Simulation summary

[RPBE ΔSCF on r2SCAN+rVV10 geometries] bare Cu(111), surface Cu atom (bonded to 9 Cu, and to Cl and Mo of the adsorbate; 0.1 Å above the adsorbate-free surface's top heavy atom; one of 2 alike) beside intact adsorbed MoCl5, coverage 1.14 per nm² (remark: its lab check passed, but had no case like this; may include a change of magnetic state): E_B(Cu 2p3/2) (E_F = 0, calibrated to one experimental line) = 932.73 eV, Cu 2p3/2 chemical shift referenced to the substrate's own Cu 2p3/2 line = -0.08 eV